Computed values

* YAuCu4 (F-43m, no. 216): PBEsol+U D(E) averaged from about 0.2 eV below to about 0.2 eV above EF 0.549 states/eV per atom
* CaCu2SiSe3Te (Cm, no. 8), Cm-ordered, unlike-pair fraction 44%: PBEsol average electron effective mass 0.16 mₑ
* TaMnNi6 (P4/mmm): PET-OMat-S (machine-learned potential) G_VRH 97.79 GPa, E_Hill 251.2 GPa, elastic constant C11 345.5 GPa, elastic constant C12 82.82 GPa, elastic constant C13 150.3 GPa, elastic constant C33 288.3 GPa
* CaScAu2Ge2 (P-3m1, no. 164): AM05 (remark: doubtful: it includes the strain energy of another functional's geometry) formation energy -0.71 eV per atom